First-principles data

An ordered monolayer of the thiol C4H10S (R-SH → RS* + ½ H2, R = butyl) on bare Pt(111) was studied in BEEF-vdW on rev-vdW-DF2 geometries (remark: this kind of calculation missed its lab check), where its energetically most favorable coverage on a per-molecule basis (out of 3.75, 4.28 and 5) equals 3.75 molecules/nm².
gaseous WHBr4 was studied in PBE0-D3(BJ), where its r(W-H) between the central atom and the ligand equals 1.671 angstrom, its minimum W-Br distance from the central atom to a ligand equals 2.372 angstrom, its upper end of the range of central W to ligand Br distances equals 2.419 angstrom, its IAO partial charge of the central W atom equals 0.96 e and its Bader charge of the central W atom equals 1.86 e.
Within HSE06, interstitial W in monoclinic ordered Ga0.125Al0.875N (space group Cm) (chemically ordered alloy) (remark: a lower state may be missing; this method missed its lab check on levels) is found to have a no-phonon line energy for hole trapping by the defect in charge state +1 of 2.92 eV, a Franck–Condon shift for hole capture at charge +1 of 0.91 eV, a free-to-bound emission peak (radiative hole capture, initial q = +1) of 2.01 eV and a FWHM at 300 K of the luminescence from hole capture by a centre of charge +1 of 0.62 eV.
interstitial O at the coincidence interface of Si-terminated CoSi2(111) with N-terminated wurtzite AlN(000-1) (lowest-energy site, one solute atom per 1.10 nm², 9:13 surface unit cell match, twist angle 13.9°, AlN strain 0.7% and 0.7%) was studied in r²SCAN (remark: an idealized interface, with no sites tried inside the AlN; a lower, rearranged form isn't counted; may not be fully relaxed), where its minimum O-Si distance from the solute equals 1.78 angstrom, its net atomic charge of the O solute (Bader) equals -1.75 e and its atomic volume of the O solute (Voronoi) equals 11.3 Å³.
Within binary-encounter-Bethe (BEB) theory on Hartree-Fock orbitals with an ωB97M-V threshold, gaseous Ir(NMe2) (name: (dimethylamido)iridium) (remark: not checked against measurements; Hartree-Fock's electronic state may differ from DFT's) is found to have a maximum total electron-impact ionization cross section of 14.4 Å² and an electron energy at which the ionization cross section peaks of 72 eV.
Within ωB97M-V//ωB97X-D3(BJ), gaseous PH(NMe2) (name: (dimethylamido)hydridophosphorus) is found to have an energy change on structural relaxation of the cation after vertical ionization of -0.22 eV and a ΔE for anion relaxation from the neutral equilibrium structure of -0.57 eV.
the product complex of the gas-phase protolysis Cu(iPr-amd) + HI → CuI + HiPr-amd (singlet; HiPr-amd: N,N'-diisopropylacetamidine, iPr-amd: N,N'-diisopropylacetamidinate) was studied in ωB97M-V//ωB97X-D3(BJ) (remark: not checked against measurements), where its enthalpy at 298 K with respect to the infinitely separated reactants equals -302.2 kJ mol⁻¹.
The reaction O-H* + SiMe3(NC4H8) → O-SiMe2(NC4H8)* + CH4 (first ligand exchange) on α-cristobalite SiO2(101) surface with a single-silanol density of 4.9 nm⁻² (1.63 nm² simulation cell) was studied in transition-state theory on ωB97M-V//r2SCAN+rVV10 with a CCSD(T) cluster correction (remark: r2SCAN+rVV10 missed its lab check on barriers), where its log10 of the surface reaction rate constant in s⁻¹, starting from the adsorbed state, at 100 °C equals -15.2, its log10 of the surface reaction rate constant in s⁻¹, starting from the adsorbed state, at 200 °C equals -9.6, its log10 of the surface reaction rate constant in s⁻¹, starting from the adsorbed state, at 300 °C equals -5.9 and its log10 of the surface reaction rate constant in s⁻¹, starting from the adsorbed state, at 400 °C equals -3.3.
Ga on Be's site in wurtzite BeO (space group P63mc) (charge +1, no free-carrier scattering, 1e20 defects/cm³, averaged over directions) was studied in PBEsol (partly with r2SCAN force constants) + T-matrix and Boltzmann transport (remark: the same calculation in r2SCAN missed its lab check on dopants that give free carriers), where its LTC at 300 K with the defect modelled solely by its mass difference ΔM equals 192 W/m·K.
the aqueous oxidation of the Si-Si bond of SiH2-SiH2 in the ring SiH2(SiH2)5 (a cluster model of amorphous silicon) by HO2⁻ (3 further explicit waters, etchant at 1 mol/L, multistep oxidation) was studied in ωB97M-V/SMD//B3LYP-D4 (remark: this method missed its lab check), where its ΔE_elec of the reactant complex vs. separated reactants equals -33.0 kJ mol⁻¹, its electronic energy ΔE of the first TS (formation of the silicon-oxygen bond) with the isolated reactants as zero equals -23.3 kJ mol⁻¹, its electronic energy change on forming the intermediate adduct from the isolated reactants equals -42.6 kJ mol⁻¹, its electronic energy of the second transition state relative to the separated reactants (Si-O forms, Si-Si breaks, O-O breaks and H transfer) equals -8.9 kJ/mol and its ΔE_elec of the product complex vs. separated reactants equals -540.8 kJ mol⁻¹.
Within optB88-vdW//rev-vdW-DF2, the dissociation step *CC(O)O → *CO2 + *C on the (111) facet of Cu (remark: not checked against measurements) is found to have a ΔE of reaction with adsorbates at infinite separation of 0.41 eV.
Within r2SCAN ΔSCF on r2SCAN+rVV10 geometries, a Ti atom (bonded to 4 I, and to Ni of the surface) of intact adsorbed TiI4 on bare NiAl(110) surface (surface coverage 1.08 nm⁻²) (remark: its lab check passed, but had no case like this; its calibration, in a metal, may not carry over; at best metastable, as a reacted form is lower; less sure for a transition metal in a compound) is found to have a BE(Ti 2p3/2) relative to the Fermi edge with single-line experimental calibration of 454.69 eV.
Within harmonic transition-state theory on r2SCAN+rVV10//rev-vdW-DF2, the reaction CH2CHCH2* + O* → CH2CHCH* + OH* on Ir(211) (remark: the same calculation in rev-vdW-DF2 missed its lab check on barriers) is found to have a log10 k_fwd (s⁻¹ per site, unit coverages) at 200 °C of -5.7, a log10 k_fwd (s⁻¹ per site, unit coverages) at 300 °C of -2.4, a log10 k_fwd (s⁻¹ per site, unit coverages) at 400 °C of -0.1 and a base-10 logarithm of the per-site reverse rate constant in s⁻¹ at 300 °C and unit coverages of -0.5.
Within scalar-relativistic LDA, the isolated neutral Na–Na diatomic system (lowest-energy state found, with respect to the isolated atoms) (remark: not checked against measurements) is found to have a pair interaction energy at an interatomic distance of 1.4 Å of 5.144 eV, a pair interaction energy at an interatomic distance of 1.5 Å of 3.385 eV, a pair interaction energy at an interatomic distance of 1.6 Å of 2.244 eV, a pair interaction energy at an interatomic distance of 1.8 Å of 0.914 eV, a pair interaction energy at an interatomic distance of 2 Å of 0.174 eV and a pair interaction energy at an interatomic distance of 2.2 Å of -0.293 eV.
Within transition-state theory on ωB97M-V//r2SCAN+rVV10, the reaction N-H* + Ru(dmpd)2 → N-Ru(dmpd)* + Hdmpd (Ru(dmpd)2 = bis(2,4-dimethylpentadienyl)ruthenium) at a full inhibitor layer of acetic acid (bound by AcOH + NH2* → C2H3O2* + NH3; 4.3 per nm²) on amorphous Si3N4 with 4.3×10¹⁴ cm⁻² NH2 and 4.3×10¹⁴ cm⁻² NH (1.16 nm² periodic slab, gas held at 10 Pa) (remark: not checked against measurements; a higher saddle may lie on the way; a spectator ligand has slipped on or left its metal; its edge-sharing tetrahedra may be unusually reactive; one patch of a glass that a learned potential made; the slab has a lower form; with estimated vibrations) is found to have an activation energy of the reaction from the adsorbed state, from the local Arrhenius slope at 250 °C of 3.55 eV, a decadic logarithm of the rate coefficient in s⁻¹ for reaction out of the adsorbed state at 250 °C of -21.3, a log10 of the rate constant of the reverse reaction in s⁻¹ at 250 °C of 8.1 and a log10 of the reactive uptake coefficient at 250 °C of -32.2.
the aqueous cleavage of the Si-O bond of Si(OH)2-O in the ring Si(OH)2O(Si(OH)2O)2 (a cluster model of strained SiO2) by H3PO4 (3 additional explicit water molecules, 1 M etchant, associative mechanism) was studied in PBE0-D3(BJ)/SMD//B3LYP-D4 (remark: this method missed its lab check), where its effective activation Gibbs energy at 25 °C (maximum rise above the lowest preceding minimum, reactants included) equals 74.6 kJ mol⁻¹ and its log10 k (Eyring, per bond, k in s⁻¹, 25 °C, 1 M etchant) equals -0.3.